Calculated properties

Compound & Space group & Method & avg. distance from Ba to its 10 NNs [Å] \\
\hline
BaSrCoMnO₅ & Pmmm & GGA-PBE & 2.789 \\